DFT results

AuKCl4 (P21/c), neutral vacancy on the Au sublattice (VAu) (site 2 of 2), 24-atom supercell, elemental reference states
functional: PET-OMat-S (machine-learned potential)
ΔE_f: 2.41 eV

SnGe (R3m), neutral Sn vacancy (site 4 of 7), 42-atom cell
functional: HSE06
electronic DOS in a window of about ±0.4 eV centered on the Fermi energy: 0.168 states/eV per atom

Cu8Ge (I4/mmm)
functional: PET-OMat-S (machine-learned potential)
V/N: 12.2 Å^3/atom

VCaRbI6 (P312)
functional: PET-OMat-S (machine-learned potential)
V/N: 47.0 Å^3/atom